Simulation summary

| Formula | Case | Method | Remark | Final-state energy with products adsorbed, relative to reactants at infinite separation [eV] |
|---|---|---|---|---|
| amorphous HfO₂ surface bearing 6.7 OH groups per nm² | reaction [C6H6N]* + GaCl3 → Cl* + [C6H6N]GaCl2 at a full inhibitor layer of aniline (bound by aniline + OH* → C6H6N* + H2O; 4.2 per nm²), 1.19 nm² periodic slab model | HSE06-D3(BJ)//r2SCAN+rVV10 | not checked against measurements; in the adsorbed product the ligand only bridges to the surface; one patch of a glass that a learned potential made | -1.36 |